Simulation summary

compound  space group  method  remark  volume [Å³/atom]
orthorhombic Pb4SeTe3  Cmmm  SevenNet-0 (machine-learned potential)  -  34.1
tetragonal Ca2CdSbBr3  P4/mmm  SevenNet-0 (machine-learned potential)  -  32.8
trigonal SrAlSiH  P3m1  PBEsol  -  18.4
BaSrCaRuO6  F-43m  PBEsol  not the ground state  13.9
orthorhombic VMoSi2Ge2  Aem2  PBEsol  -  13.7
hexagonal YFBr2  P63/mmc  HSE06+D3  -  24.4
CoNiCu6Al4  C2/m  r2SCAN  -  12.6
orthorhombic Y4BS3  Cmmm  r²SCAN+SOC  -  21.0